{"compound": "RuIr", "space_group": "P4/mmm", "system": "+1.5% shear strain between [001] and [110]", "method": "revPBE", "lowest optical-branch frequency at the BZ center (negative for an imaginary mode) [cm⁻¹]": 131.5}
{"compound": "LiNi2InF8", "space_group": "I422", "method": "MACE-MPA-0 (machine-learned potential)", "lowest optical-branch frequency at the BZ center (negative for an imaginary mode) [cm⁻¹]": -113.4}
{"compound": "orthorhombic ZrSiO₄", "space_group": "Cmmm, #65", "system": "under 12 GPa", "method": "MACE-MPA-0 (machine-learned potential)", "lowest optical-branch frequency at the BZ center (negative for an imaginary mode) [cm⁻¹]": 95.12}
{"compound": "hexagonal BaLi₂", "space_group": "P6/mmm, #191", "method": "PBE+D3", "lowest optical-branch frequency at the BZ center (negative for an imaginary mode) [cm⁻¹]": 154.2}
{"compound": "cubic ordered Si₀.₆₂₅Ge₀.₃₇₅", "space_group": "P4̄3m, #215", "system": "-2.25% [110] uniaxial strain, lateral dimensions fixed", "method": "GFN1-xTB (tight binding)", "lowest optical-branch frequency at the BZ center (negative for an imaginary mode) [cm⁻¹]": 73.85}
{"compound": "tetragonal HfTeF₂", "space_group": "P4/mmm, #123", "system": "(001) biaxial strain, ε = +2%", "method": "RPBE", "lowest optical-branch frequency at the BZ center (negative for an imaginary mode) [cm⁻¹]": -112.2}
{"compound": "tetragonal ZnSn₃O₄", "space_group": "I4mm, #107", "method": "SevenNet-l3i5+D3(BJ) (machine-learned potential)", "lowest optical-branch frequency at the BZ center (negative for an imaginary mode) [cm⁻¹]": 76.75}
{"compound": "trigonal Te", "system": "(0001) biaxial strain, ε = -1%", "method": "CHGNet 0.3.0 (machine-learned potential)", "remark": "doubtful: it relaxed to a cell whose proportions differ from the given one's by over 8%", "lowest optical-branch frequency at the BZ center (negative for an imaginary mode) [cm⁻¹]": 17.07}
{"compound": "tetragonal Pb₂TaSnO₆", "space_group": "P4/mmm, #123", "method": "SevenNet-0 (machine-learned potential)", "lowest optical-branch frequency at the BZ center (negative for an imaginary mode) [cm⁻¹]": -96.74}
{"compound": "WC-type VN", "system": "+3% [11̄00] uniaxial strain, lateral dimensions fixed", "method": "SevenNet-l3i5 (machine-learned potential)", "lowest optical-branch frequency at the BZ center (negative for an imaginary mode) [cm⁻¹]": 418.5}
{"compound": "Fe3CoNi8", "space_group": "Pmmm", "method": "MACE-MPA-0 (machine-learned potential)", "lowest optical-branch frequency at the BZ center (negative for an imaginary mode) [cm⁻¹]": 110.8}
{"compound": "L12 Au₃Ni", "method": "DFT (PBE)", "lowest optical-branch frequency at the BZ center (negative for an imaginary mode) [cm⁻¹]": 81.80}
{"compound": "cubic Ag2O", "space_group": "Pn-3m", "method": "vdW-DF-cx", "lowest optical-branch frequency at the BZ center (negative for an imaginary mode) [cm⁻¹]": 38.82}
{"compound": "ZrWC2", "space_group": "P-6m2", "system": "-1% biaxial strain in the (0001) plane", "method": "DFT (PBEsol)", "lowest optical-branch frequency at the BZ center (negative for an imaginary mode) [cm⁻¹]": 145.1}
{"compound": "hexagonal WSSe", "space_group": "P6̄m2, #187", "system": "under 4.5 GPa", "method": "PBE+D3(BJ)", "lowest optical-branch frequency at the BZ center (negative for an imaginary mode) [cm⁻¹]": 26.88, "orientationally averaged electronic relative permittivity ε_r,∞": 13.48, "directionally averaged long-wavelength refractive index": 3.672}
{"compound": "hexagonal WSiC₂", "space_group": "P6₃mc, #186", "method": "DFT (r2SCAN)", "lowest optical-branch frequency at the BZ center (negative for an imaginary mode) [cm⁻¹]": 63.63}
{"compound": "orthorhombic ordered Cd₀.₅Zn₀.₅S₀.₅Se₀.₅", "space_group": "Pmm2, #25", "system": "[001] axis strained uniaxially by -0.8%", "method": "DFT (PBE)", "lowest optical-branch frequency at the BZ center (negative for an imaginary mode) [cm⁻¹]": 60.11}
{"compound": "anatase HfO2", "space_group": "I41/amd", "system": "+1% biaxial strain in the (001) plane, other dimensions held", "method": "DFT (r2SCAN)", "lowest optical-branch frequency at the BZ center (negative for an imaginary mode) [cm⁻¹]": 116.7}
{"compound": "trigonal Al₃BP₃Sb", "space_group": "P3m1, #156", "method": "PET-OMat-S (machine-learned potential)", "lowest optical-branch frequency at the BZ center (negative for an imaginary mode) [cm⁻¹]": 57.82}
{"compound": "VTiSi", "space_group": "F-43m", "method": "DFT (PBEsol)", "lowest optical-branch frequency at the BZ center (negative for an imaginary mode) [cm⁻¹]": 180.4}
{"compound": "cubic SrHfO₃", "method": "PET-OMAD-S (machine-learned potential)", "lowest optical-branch frequency at the BZ center (negative for an imaginary mode) [cm⁻¹]": -49.54}
{"compound": "orthorhombic ordered CuBr₀.₅I₀.₅", "space_group": "Pmc2₁, #26", "method": "GFN1-xTB (tight binding)", "lowest optical-branch frequency at the BZ center (negative for an imaginary mode) [cm⁻¹]": 39.43}
{"compound": "cubic CsPbBr3", "space_group": "Pm-3m", "method": "PBE+D3(BJ)", "lowest optical-branch frequency at the BZ center (negative for an imaginary mode) [cm⁻¹]": 10.29}
{"compound": "hexagonal CSiO₄", "space_group": "P6̄m2, #187", "method": "DFT (LDA)", "lowest optical-branch frequency at the BZ center (negative for an imaginary mode) [cm⁻¹]": -283.9}